compound; space group; system; functional; remark; result
tetragonal Sc2ZrTaOs4 intermetallic; P4/mmm; (001) surface; r2SCAN meta-GGA; -; vacuum work function 2.75 eV
tetragonal magnesium zinc telluride (MgZn3Te4); I-42m; (110) surface; r2SCAN+rVV10; -; "semilocal electron affinity χ = E_vac − E_C 3.57 eV; semilocal IP 5.58 eV"
rhombohedral Zr3PS4; R-3m; (0001) surface; r2SCAN meta-GGA; -; surface energy γ 0.04 J m-2
triclinic Ca10(O2)(PO4)6; P1; -; r2SCAN meta-GGA; -; r2SCAN electronic dielectric constant 2.80
rhombohedral magnesium zirconium oxide (MgZrO3); R-3; (10-14) surface; r2SCAN meta-GGA; -; surface energy γ 1.12 J m-2
DyBO3; C2/c; -; GW (G₀W₀@r2SCAN); 4f levels left out; calculated electronic band gap 8.45 eV
trigonal Mg7O6(OH)F; P-3m1; (0001) surface, against: CdTe; band alignment (HSE06, as a correction to r2SCAN+rVV10); -; "HSE06 CBO vs. CdTe at the lowest-energy facet 1.83 eV; hybrid-functional (HSE06) hole barrier ΔE_v from CdTe for the most stable surface 3.05 eV; minimum band offset relative to CdTe (HSE06) 1.83 eV"
monoclinic hafnium vanadium oxide (HfV4O12); P2_1; -; HSE06 hybrid DFT; -; calculated electronic band gap 3.75 eV
tetragonal Zr2Sn2SbTe; P4/nmm; -; r2SCAN meta-GGA; -; ΔE_f -0.67 eV/atom
monoclinic KAgSc2V4O14; Pc; (010) surface, slab: large; the study of adsorption in HSE06 (starting from r2SCAN's structures); -; O adsorption energy (HSE06) 3.38 eV
monoclinic cesium gallium thorium telluride (CsGa3Th3Te3); C2/m; -; r2SCAN+rVV10; -; bulk modulus K 40 GPa
hexagonal Ti4C3As; P6_3/mmc; -; GGA-PBEsol; -; ΔE_f -0.95 eV/atom
hexagonal Co3Ga intermetallic; P6_3/mmc; (0001) surface; r2SCAN meta-GGA; -; vacuum work function 4.88 eV
SrLaInS4; P21; -; the study of doping limits (r2SCAN+rVV10, against HSE06's band edges); -; "E_C − E_F at the n-type doping limit 0.77 eV; p-type doping limit relative to the valence band maximum 1.06 eV; lesser of the p-type doping limit above E_V and the n-type doping limit below E_C 0.77 eV"
orthorhombic Be2Si2SbAs3; Pmma; -; r2SCAN meta-GGA; -; "calculated density 4.31 g cm⁻³; decomposition energy ΔE_d (compound minus competing phases) 51 meV per atom; cohesion energy 3.68 eV/atom"
triclinic Mg6Cd6Sn12BiP23; P1; (12-2) surface; r2SCAN meta-GGA; may be polar; surface energy γ 0.78 J m-2